First-principles data

Al$_2$NP (#156), Se at the P position (SeP), 11.1% Se doping by DFT-PBEsol → length of lattice vector a 3.470 Å, unit-cell parameter c 5.801 Å, average nearest-neighbor distance at the 4-coordinate dopant site 2.409 Å, change in cell volume per atom 1.250 %
RuNiSi (#6), Mn at the Ni position (MnNi) (site 4 of 4), sublattice concentration 1/8 by DFT-PBEsol → length of lattice vector a 5.011 Å, b lattice parameter 3.858 Å, unit-cell parameter c 7.384 Å, average nearest-neighbor distance at the 13-coordinate dopant site 2.612 Å, change in cell volume per atom 0.645 %
TiSiO$_4$ (#5), N at the O position (NO) (site 1 of 2), +0.5% biaxial strain in the (110) plane (cubic {100}), 4.17% N substitution by DFT-PBE → length of lattice vector a 7.909 Å, b lattice parameter 7.991 Å, unit-cell parameter c 5.619 Å, average nearest-neighbor distance at the 2-coordinate dopant site 1.796 Å, change in cell volume per atom 0.226 %
ScInN2 (R-3m), S substituting for N, 1 in 14 by DFT-PBEsol → length of lattice vector a 3.286 Å, unit-cell parameter c 15.88 Å, average nearest-neighbor distance at the 6-coordinate dopant site 2.505 Å, change in cell volume per atom 4.169 %
CoPt$_2$NiAl$_4$ (#38), Cu at the Pt position (CuPt) (site 2 of 2), (001) biaxial strain ε$_∥$ = +1.5% (ordered-cell indexing), 25% Cu by DFT-PBEsol → length of lattice vector a 4.331 Å, b lattice parameter 5.698 Å, unit-cell parameter c 8.453 Å, average nearest-neighbor distance at the 14-coordinate dopant site 2.735 Å, change in cell volume per atom -1.164 %
calcite-type AlBO$_3$, Sn at the Al position (SnAl), sublattice concentration 1/8 by DFT-PBE → length of lattice vector a 4.566 Å, unit-cell parameter c 14.30 Å, average nearest-neighbor distance at the 6-coordinate dopant site 2.213 Å, change in cell volume per atom 5.626 %
WMo$_2$TaN$_4$ (#187) by DFT (r2SCAN) → length of lattice vector a 2.869 Å, unit-cell parameter c 11.49 Å
Li$_4$TiO$_4$ (#63), Sc at the Ti position (ScTi), sublattice concentration 1/4 by DFT-PBE → length of lattice vector a 8.066 Å, b lattice parameter 7.453 Å, unit-cell parameter c 6.202 Å, average nearest-neighbor distance at the 4-coordinate dopant site 1.986 Å, change in cell volume per atom 1.812 %
Re$_2$B (#140), Cr at the Re position (CrRe), sublattice concentration 1/16 by DFT (LDA) → length of lattice vector a 5.453 Å, unit-cell parameter c 4.524 Å, average nearest-neighbor distance at the 15-coordinate dopant site 2.642 Å, change in cell volume per atom -1.207 %
HfZrAu$_4$ (#12) by DFT-PBEsol → length of lattice vector a 9.418 Å, b lattice parameter 3.523 Å, unit-cell parameter c 7.115 Å, crystal density 16.07 g/cm^3, mean distance to the closest neighbouring atom 2.879 Å, lattice parameter β (conventional cell) 112.2 °
V$_4$Zn$_5$ (#139), In at the Zn position (In$_{Zn}$) (8-fold site), 6.67% In doping by DFT-PBEsol → length of lattice vector a 8.768 Å, unit-cell parameter c 3.181 Å, average nearest-neighbor distance at the 8-coordinate dopant site 2.698 Å, change in cell volume per atom 2.118 %
Al$_4$P$_3$As (#8) by DFT (r2SCAN) → length of lattice vector a 12.95 Å, b lattice parameter 3.905 Å, unit-cell parameter c 6.763 Å